According to MACE-MPA-0 (machine-learned potential), Pd6Se7Cl (#11) (middle pair) has a pair interaction energy (negative = attractive) of 0.065 eV. According to r2SCAN+D3(BJ), Ti7C3N4 (#166) has a ΔEf of -1.65 eV per atom. At the HSE12 level, a sheet of MoVS4 (Cm) (1 layer) shows a calculated energy gap of 0.00 eV. At the r2SCAN level, As-site Ge (GeAs) (next to 3 Mo and 1 Nb) in NbMoAs3 (#12) (1 in 18) shows a N(E) within ~0.4 eV of EF of 0.445 states/eV per atom. According to PBEsol, a (0 1 0)-oriented surface of W2Ti2C3 (#12) (7.6 Å film) has a surface energy γ of 3.62 J/m2. At the r2SCAN level, a (0 0 1)-oriented surface of Ti2As (#139) (7.0 Å film) shows an average nearest-neighbor distance of 2.604 Å, a geometric slab thickness excluding atomic radii of 4.486 Å and a minimum distance between any two atoms of 2.597 Å. According to PBEsol, Cu-site W (WCu) in cupric oxide (#131) (1 in 16) has a substitutional energy of -0.53 eV. At the r2SCAN level, Cs-site K (KCs) in CoCs2S2F (#164) (1 in 8) shows a lattice parameter along the a axis of 3.656 Å, a lattice constant c of 11.22 Å, an average distance from the dopant site to its 3 nearest neighbors of 2.642 Å and a ΔV_atom/V_atom of -2.092 %. According to HSE06, the (10-10) surface of MgYAu2 (P63/mmc) (4.0 Å film) (remark: doubtful) has a vacuum work function of 3.45 eV. At the r2SCAN level, Au6In3Sb2 (P21/c) shows a lattice parameter along the a axis of 6.626 Å, a b lattice parameter of 7.630 Å, a lattice constant c of 9.720 Å, a D_calc of 11.96 g/cc, an average nearest-neighbor distance of 2.753 Å and a β (conventional cell) of 90.14 deg. According to r2SCAN, a (1 0 0)-oriented surface of IrZrBa (#129) (7.0 Å film) has a calculated energy gap of 0.00 eV. According to PBEsol, Cu substituting for Pb in PbZrO3 (Imma) (1 in 8) (remark: doubtful: the moment doesn't fit the electron count, so bands are partly filled on this k-mesh) has a net magnetic moment of the simulation cell (spin only) of 0.728 μB and a maximum local spin moment of 0.374 μB.